Pt₂SeTe₃ [Cm], (010)-oriented surface, thickness t = 8.0 Å; PBEsol; work function 4.93 eV
orthorhombic PtSi [Pnma], (010) surface, 7.2 Å film; PBE; work function 4.87 eV; vs measured: PtSi (Pnma): work function 5.4 eV (approximate mid-value of reported values)
rock salt titanium nitride [Fm3̄m], (110)-oriented surface, thickness t = 7.4 Å; r²SCAN; work function 2.91 eV; vs measured: TiN (Fm-3m): work function 3.74 eV (approximate value)
carbon, boron substitutional in a sheet, site fraction 1/54; PBE; work function 5.03 eV
GeBi2Te4, neutral Te-on-Bi antisite in a sheet, under +1% of biaxial strain in its plane, 28-atom cell; RPBE; work function 4.25 eV
NiTiSi₂ [Pmmn], (100)-oriented surface, thickness t = 5.8 Å; PBEsol; work function 4.60 eV
TiZrTe₄, ultrathin sheet; PBEsol; work function 4.86 eV
Al₆NbTi [C2/m], (010)-oriented surface, thickness t = 5.8 Å; PBE; work function 4.35 eV
Al₂NiNb [I4̄m2], (100)-oriented surface, thickness t = 7.5 Å; PBE; work function 3.98 eV
TaSn2S3Se3 [Cm], sheet, 1 layer; PBE+D3(BJ) (remark: doubtful); work function 5.37 eV
Hf₃S₄Se₂, bromine-for-sulfur substitution (site 1 of 2) in a sheet, doped with 25% bromine; MS2 (remark: doubtful); work function 4.48 eV
TaN, (10-10) film, about 8 Å thick, with Nb for the outermost Ta; PBE; work function 4.01 eV
iridium, (111)-cut slab, approximately 11 Å thick, with Ru on the outermost Ir sites; vdW-DF; work function 4.89 eV
TaScC₂ [R3̄m], (112̄0)-oriented surface, thickness t = 6.3 Å; PBE; work function 3.53 eV
FeVB₂ [Amm2], (010)-oriented surface, thickness t = 4.5 Å; PBE; work function 4.44 eV
VHfGe, (001)-cut slab, thickness t ≈ 7 Å (ordered-cell indices), Pb substitution at the outermost Ge sites; PBEsol; work function 3.90 eV